compound	system	functional	remark	q_ads (Bader, net) [e]	work function shift upon adsorption [eV]
SiHMe3 adsorbed on bare CoSi2(111), ending in a Si-Co-Si trilayer	coverage 0.91 per nm², intact	r²SCAN+rVV10	at best metastable, as a reacted form is lower in r2SCAN+rVV10	0.01	-1.19